Al₃PAs₂ (Imm2) (uniaxial [010] strain of -1%) was studied in DFT (PBEsol), where its calculated E_g^dir equals 1.490 eV.

Within HSEsol, BaSrZr₂O₆ (Pmm2) (-1.5% (001) biaxial strain) is found to have a calculated E_g^dir of 5.196 eV.

SiGe7 (P-43m) (-1% biaxial strain in the (001) plane) was studied in DFT (PBE) (remark: doubtful: the gap is so narrow that the bands may be crossed or inverted), where its calculated E_g^dir equals 0.098 eV.

Within DFT (PBE), a sheet of HfSSe is found to have a calculated E_g^dir of 0.740 eV.

Within GW (G₀W₀@PBE), rocksalt common salt is found to have a calculated E_g^dir of 8.070 eV. In experiments on it, the band gap is 8.5 eV (rock-salt, approximate).

Within DFT (PBEsol), SiGe₂N₄ (P2₁/m) (+1% (010) biaxial strain) is found to have a calculated E_g^dir of 2.702 eV.

Within DFT (PBEsol), K₅CuSe₃ (P6̄2m) is found to have a calculated E_g^dir of 0.648 eV.

Within r2SCAN meta-GGA, Pb2HfTiSe6 (Pmm2) is found to have a calculated E_g^dir of 0.864 eV.